{"formula": "SiC", "sg": "P63mc", "case": "glide on (11-22) with slip vector 1/3[-1-123], glide plane in the 0.99 Å interlayer gap", "xc": "LDA on r²SCAN geometries", "remark": "not checked against measurements", "unstable stacking-fault energy, relaxed only along the normal [mJ/m²]": 5183}
{"formula": "GaP", "sg": "P63mc", "case": "glide on (0001) with slip vector 1/3[2-1-10], cut between bilayers, i.e. shuffle set", "xc": "LDA on r²SCAN geometries", "remark": "not checked against measurements", "unstable stacking-fault energy, relaxed only along the normal [mJ/m²]": 1486}
{"formula": "GaAs", "sg": "P63mc", "case": "glide on (11-22) with slip vector 1/3[-1-123], glide plane in the 1.28 Å interlayer gap", "xc": "HSE06 on r²SCAN geometries", "remark": "not checked against measurements", "unstable stacking-fault energy, relaxed only along the normal [mJ/m²]": 1850}
{"formula": "InN", "sg": "P63mc", "case": "glide on (10-10) with slip vector 1/3[-12-10], slip plane between atomic planes 2.05 Å apart, n = 2×10²⁰ cm⁻³", "xc": "HSE06 on r²SCAN geometries", "remark": "not checked against measurements; the cell has little or no gap", "unstable stacking-fault energy, relaxed only along the normal [mJ/m²]": 1632}